DFT results

With transition-state theory on HSE06-D3(BJ)//r2SCAN+rVV10, we obtain for the reaction O-[C6H15Si]* + MoO2Cl2 → O-MoOCl2(O[C6H15Si])* at a full inhibitor layer of butyl(dimethylamino)dimethylsilane (bound by SiMe2(nBu)(NMe2) + H* → SiC6H15* + C2H7N; 2.1 per nm²), less one molecule per cell, on amorphous SiO₂ surface with an OH density of 4.1 nm⁻² (1.45 nm² periodic slab, gas held at 10 Pa) (remark: not checked against measurements; an unconfirmed saddle; one patch of a glass that a learned potential made; the slab has a lower form; with estimated vibrations) a log10 k_fwd (k_fwd in s⁻¹, adsorbed reactant) at 400 °C of 0.5.

With transition-state theory on optB88-vdW//r2SCAN+rVV10, we obtain for the reaction Hf(NMe2)4 → Hf(NMe2)3* + NMe2* (Hf(NMe2)4 = tetrakis(dimethylamido)hafnium) at a full inhibitor layer of butanoic acid (bound by nPrCOOH → C4H7O2* + ½ H2; 6.3 per nm²) on bare Ru(0001) (1.57 nm² cell, gas at 10 Pa) (remark: not checked against measurements; a structure isn't fully relaxed; a surface atom is drawn up, over an unknown barrier; from a constrained structure, not a true saddle; the inhibitors move aside, over an unknown barrier; with estimated vibrations) a log10 k_fwd (k_fwd in s⁻¹, adsorbed reactant) at 250 °C of -57.8.

Calculations on the reaction N-H* + HfCp(OMe)3 → N-Hf(OMe)3* + CpH (HfCp(OMe)3 = (cyclopentadienyl)trimethoxohafnium) on AlN(0001), with NH2 on three in four of the top Al atoms and NH3 on the rest (1.00 nm² cell, gas at 10 Pa) with transition-state theory on HSE06-D3(BJ)//r2SCAN+rVV10 (remark: r2SCAN+rVV10 missed its lab check on sticking probabilities; a lower path may exist; the polar slab has an unscreened field; with estimated vibrations) yield a log10 k_fwd (k_fwd in s⁻¹, adsorbed reactant) at 250 °C of -5.8.

Calculations on the reaction Hf(NMe2)4 → Hf(NMe2)3* + NMe2* (Hf(NMe2)4 = tetrakis(dimethylamido)hafnium) at a full inhibitor layer of pivalic acid (bound by tBuCOOH → C5H9O2* + ½ H2; 3.4 per nm²) on bare Cu(111) slab (1.48 nm² periodic slab, gas held at 10 Pa) with transition-state theory on optB88-vdW//r2SCAN+rVV10 (remark: not checked against measurements; a higher saddle may lie on the way; an unconfirmed saddle; the inhibitors move aside, over an unknown barrier; with estimated vibrations) yield a log10 k_fwd (k_fwd in s⁻¹, adsorbed reactant) at 250 °C of -16.3.

With transition-state theory on optB88-vdW//r2SCAN+rVV10, we obtain for the reaction [C4H9S]* + Ru(EtCp)2 → EtCp* + [C4H9S]Ru(EtCp) (Ru(EtCp)2 = bis(ethylcyclopentadienyl)ruthenium) at a full inhibitor layer of butanethiol (bound by BuSH + OH* → C4H9S* + H2O; 3.3 per nm²), less one molecule per cell, on amorphous HfO₂ surface with an OH density of 6.7 nm⁻² (1.19 nm² periodic slab, gas held at 10 Pa) (remark: not checked against measurements; a lower path may exist; from a constrained structure, not a true saddle; one patch of a glass that a learned potential made; the constraint may raise the top; the true top may be higher; with estimated vibrations) a log10 k_fwd (k_fwd in s⁻¹, adsorbed reactant) at 250 °C of -24.7.

Calculations on the reaction MoOF5* + H2 → MoHF5(OH)* on amorphous Al2O3 with 7.2 OH per nm², carrying the product of MoF6 → MoF5* + F* (with one of the surface's O pulled off it and onto the Mo in the product's settled form, so that the unit has no bond to the surface) (1.11 nm² periodic slab, gas held at 10 Pa) with transition-state theory on rev-vdW-DF2//r2SCAN+rVV10 (remark: not checked against measurements; one patch of a glass that a learned potential made; the precursor's own reaction is doubtful; the slab has a lower form; with estimated vibrations) yield a log10 k_fwd (k_fwd in s⁻¹, adsorbed reactant) at 250 °C of -10.7.

Calculations on the reaction N-H* + Ru(PhEt)(Et-chd) → N-Ru(Et-chd)(PhEt·H)* (Ru(PhEt)(Et-chd) = (1-ethyl-1,4-cyclohexadiene)(ethylbenzene)ruthenium) at a full inhibitor layer of acetic acid (bound by AcOH + NH2* → C2H3O2* + NH3; 4.3 per nm²) on a-Si₃N₄ slab terminated by NH₂ (4.3 nm⁻²) and NH (4.3 nm⁻²) (1.16 nm² periodic slab, gas held at 10 Pa) with transition-state theory on HSE06-D3(BJ)//r2SCAN+rVV10 (remark: not checked against measurements; crowded by its periodic images; its edge-sharing tetrahedra may be unusually reactive; one patch of a glass that a learned potential made; the slab has a lower form; with estimated vibrations) yield a log10 k_fwd (k_fwd in s⁻¹, adsorbed reactant) at 250 °C of -20.7.

Calculations on the reaction Mo(NMe2)4 → Mo(NMe2)3* + NMe2* (Mo(NMe2)4 = tetrakis(dimethylamido)molybdenum) at a full inhibitor layer of acetylacetone (enol) (bound by Hacac → C5H7O2* + ½ H2; 3.3 per nm²), less one molecule per cell, on bare Mo(110) slab (1.54 nm² periodic slab, gas held at 10 Pa) with transition-state theory on optB88-vdW//r2SCAN+rVV10 (remark: not checked against measurements; a structure isn't fully relaxed; from a constrained structure, not a true saddle; with estimated vibrations) yield a log10 k_fwd (k_fwd in s⁻¹, adsorbed reactant) at 250 °C of -7.8.

With transition-state theory on rev-vdW-DF2//r2SCAN+rVV10, we obtain for the reaction [C5HF6O2]* + MoCl5 → Cl* + [C5HF6O2]MoCl4* at a full inhibitor layer of hexafluoroacetylacetone (enol) (bound by Hhfac → C5HO2F6* + ½ H2; 2.8 per nm²) on clean (100) surface of TiN (1.78 nm² periodic slab, gas held at 10 Pa) (remark: not checked against measurements; from a constrained structure, not a true saddle; the adsorbed precursor is ionized, so this holds only at about one per cell; with estimated vibrations) a log10 k_fwd (k_fwd in s⁻¹, adsorbed reactant) at 400 °C of -16.9.

With transition-state theory on ωB97M-V//r2SCAN+rVV10, we obtain for the reaction O-[C3H9Si]* + MoO2Cl2 → O-MoOCl2(O[C3H9Si])* at a full inhibitor layer of (dimethylamino)trimethylsilane (bound by SiMe3(NMe2) + H* → SiC3H9* + C2H7N; 2.7 per nm²), less one molecule per cell, on amorphous WO₃, OH coverage 4.1 nm⁻² (native WOx model) (1.46 nm² periodic slab, gas held at 10 Pa) (remark: not checked against measurements; one patch of a glass that a learned potential made; with estimated vibrations) a log10 k_fwd (k_fwd in s⁻¹, adsorbed reactant) at 400 °C of -1.3.

With transition-state theory on optB88-vdW//r2SCAN+rVV10, we obtain for the reaction Mo(MeCp)(CO)2(NO) → O* + C8H7MoNO2* (Mo(MeCp)(CO)2(NO) = dicarbonyl(methylcyclopentadienyl)(nitrosyl)molybdenum) at a full inhibitor layer of (dimethylamino)trimethylsilane (bound by SiMe3(NMe2) → SiC5H14N* + ½ H2; 2.0 per nm²) on bare W(110) slab (1.48 nm² periodic slab, gas held at 10 Pa) (remark: not checked against measurements; from a constrained structure, not a true saddle; the inhibitors move aside, over an unknown barrier; the top may be a constrained point on the way into the layer; with estimated vibrations) a log10 k_fwd (k_fwd in s⁻¹, adsorbed reactant) at 250 °C of 3.3.

Calculations on the reaction aniline → NHPh* + H* (by N-H scission) on wurtzite CoO(0001) with 5.7 bridging OH per nm² (a model of cobalt's native oxide) (1.40 nm² cell, gas at 10 Pa) with transition-state theory on optB88-vdW//r2SCAN+rVV10 (remark: r2SCAN+rVV10 missed its lab check on sticking probabilities; a lower path may exist; includes a rearrangement of the surface; this method nearly closes the oxide's gap; with estimated vibrations) yield a log10 k_fwd (k_fwd in s⁻¹, adsorbed reactant) at 250 °C of 4.6.

Calculations on the reaction O-[C3H9Si]* + HfCl4 → O-HfCl3* + [C3H9Si]Cl at a full inhibitor layer of (dimethylamino)trimethylsilane (bound by SiMe3(NMe2) + H* → SiC3H9* + C2H7N; 3.4 per nm²) on amorphous InGaZnO₄ surface with an OH density of 6.9 nm⁻² (1.16 nm² periodic slab, gas held at 10 Pa) with transition-state theory on rev-vdW-DF2//r2SCAN+rVV10 (remark: not checked against measurements; one patch of a glass that a learned potential made; the slab has a lower form; with estimated vibrations) yield a log10 k_fwd (k_fwd in s⁻¹, adsorbed reactant) at 250 °C of -8.1.

With transition-state theory on ωB97M-V//r2SCAN+rVV10, we obtain for the reaction B2H6 → B2H5* + H* on Si0.5Ge0.5(100)-(2×1), with one Cl on each dimer atom (1.22 nm² cell, gas at 10 Pa) (remark: r2SCAN+rVV10 missed its lab check on sticking probabilities; a lower path may exist; one random arrangement of the alloy; with estimated vibrations) a log10 k_fwd (k_fwd in s⁻¹, adsorbed reactant) at 250 °C of -9.1.

With transition-state theory on HSE06-D3(BJ)//r2SCAN+rVV10, we obtain for the reaction Hf(NMe2)4 → Hf(NMe2)3* + NMe2* (Hf(NMe2)4 = tetrakis(dimethylamido)hafnium) at a full inhibitor layer of butylphosphonic acid (bound by BuPO3H2 + OH* → PC4H10O3* + H2O; 5.6 per nm²) on Cu2O(100) with 5.6 bridging OH per nm² (a model of copper's native oxide) (1.43 nm² cell, gas at 10 Pa) (remark: not checked against measurements; a surface atom is drawn up, over an unknown barrier; an inhibitor lifts off the surface, over an unknown barrier; from a constrained structure, not a true saddle; includes a rearrangement of the surface; its electronic state is in doubt; with estimated vibrations) a log10 k_fwd (k_fwd in s⁻¹, adsorbed reactant) at 250 °C of -59.1.

Calculations on the reaction BCl3 → BCl2* + Cl* on Si(100)-(2×1), with one H on each dimer atom (1.18 nm² cell, gas at 10 Pa) with transition-state theory on HSE06-D3(BJ)//r2SCAN+rVV10 (remark: r2SCAN+rVV10 missed its lab check on sticking probabilities; with estimated vibrations) yield a log10 k_fwd (k_fwd in s⁻¹, adsorbed reactant) at 250 °C of -6.1.

With transition-state theory on HSE06-D3(BJ)//r2SCAN+rVV10, we obtain for the reaction [C2H3O2]* + Ru(tmm)(CO)3 → [C2H3O2]Ru(tmm)(CO)2* + CO (Ru(tmm)(CO)3 = tricarbonyl(trimethylenemethane)ruthenium) at a full inhibitor layer of acetic acid (bound by AcOH + OH* → C2H3O2* + H2O; 4.5 per nm²), less one molecule per cell, on hydroxylated m-ZrO₂(-111) with 4.5 bridging OH/nm² (1.33 nm² periodic slab, gas held at 10 Pa) (remark: not checked against measurements; an unconfirmed saddle; with estimated vibrations) a log10 k_fwd (k_fwd in s⁻¹, adsorbed reactant) at 250 °C of -7.0.

With transition-state theory on optB88-vdW//r2SCAN+rVV10, we obtain for the reaction N-H* + SiCl4 → N-SiCl3* + HCl on amorphous Si2N2O with 1.7 NH2, 3.4 OH and 3.4 NH per nm² (1.18 nm² cell, gas at 10 Pa) (remark: r2SCAN+rVV10 missed its lab check on sticking probabilities; its edge-sharing tetrahedra may be unusually reactive; one patch of a glass that a learned potential made; the slab has a lower form) a log10 k_fwd (k_fwd in s⁻¹, adsorbed reactant) at 250 °C of 5.8.